* BeGe3N3F5 [P-31m]: r²SCAN electronic permittivity by r2SCAN 2.86
* Zn19S18 [P-4m2], (100) surface: r²SCAN surface energy 0.52 J/m2
* NdTaO4 [I222]: r²SCAN (remark: 4f levels left out) calculated band gap 4.94 eV
* Ni6O5 [P4/mmm]: r²SCAN volume 9.2 Å³/atom
* LaOs2B2 [Fddd]: r2SCAN+rVV10 bulk modulus 202 GPa
* ZnHfTiO5 [Pmma]: r²SCAN density 6.22 g/cm³, energy above competing phases 70 meV/atom, cohesive energy 6.36 eV/atom
* CuCd(OH)Cl2 [P-3m1]: r2SCAN+rVV10 volume 16.6 Å³/atom
* PbGe7O16 [P2], (10-1) surface: r²SCAN surface energy 0.78 J/m2
* Ir5Si4 [P2/m], (001) surface: r²SCAN surface energy 1.69 J/m2
* Zr2Al5Ge [Cmmm], (101) surface: r²SCAN work function 4.01 eV
* Y2MgNiO6 [P21/c]: HSE calculated least direct gap 3.13 eV
* Ti9Zn6Sn2N6 [P-1], (001) surface: r²SCAN surface energy 0.57 J/m2
* orthorhombic perovskite RbNbO3: r²SCAN net moment 0.00 μB/atom
* Cd2SiTe4 [I-4]: derived from a search for surface states (r2SCAN+rVV10) share of the crystal's semilocal gap that the face keeps 71 %
* Zr24Ti8InPb18C16As [P3m1]: r²SCAN energy of formation -0.69 eV/atom
* CoScCrO4 [Imma], (110) surface, slab: large: the study of adsorption in HSE06+D4 (starting from r2SCAN's structures) adsorption energy of CO by HSE06+D4 -0.75 eV
* TiNb13ReB30 [P-6m2]: r²SCAN calculated band gap 0.00 eV
* Rb3Al11O18 [C2/m]: r2SCAN+rVV10 energy of formation -3.12 eV/atom
* Be2WMoN4 [Pmn21]: r²SCAN volume 8.8 Å³/atom
* NaMg2GaTe4 [Pnma]: r2SCAN+rVV10 shear modulus 9 GPa, Young's modulus 22 GPa
* ZrNbGaGe3 [C2], (110) surface: r²SCAN surface energy 1.39 J/m2
* RbNb4O10 [C2/m]: r²SCAN volume 17.0 Å³/atom
* KSr2Ni5Ge5 [P4/mmm]: r2SCAN+rVV10 volume 19.8 Å³/atom
* NbOsSb [F-43m]: QSGW with the vertex band gap by QSGW with the vertex 0.68 eV, least direct gap by QSGW with the vertex 1.93 eV
* Sc2RhGa [Fm-3m]: r²SCAN shear modulus 43 GPa, Young's modulus 114 GPa
* LuCuO2 [R-3m], (01-12) surface, against: GaAs: band alignment (HSE06, as a correction to r2SCAN+rVV10) barrier for electrons from GaAs by HSE06 at the most stable face 2.20 eV, barrier for holes from GaAs by HSE06 at the most stable face 0.21 eV, limiting barrier from GaAs by HSE06 0.21 eV
* MgCdZn2Te4 [I-4]: r2SCAN+rVV10 energy of formation -0.64 eV/atom
* NiTlBi2 [Pnma], (103) surface, NM calculation: r²SCAN surface energy 0.20 J/m2
* Y4NiV3O16 [C222]: r2SCAN+U shear modulus 48 GPa, Young's modulus 128 GPa
* MgTi2N3 [P-3m1]: r²SCAN shear modulus 184 GPa, Young's modulus 440 GPa
* ternary skutterudite Rh2Ge3Se3 [R-3]: r2SCAN+rVV10 energy of formation -0.56 eV/atom
* TaCoGe [F-43m]: r²SCAN density 11.43 g/cm³, energy above competing phases -202 meV/atom, cohesive energy 5.99 eV/atom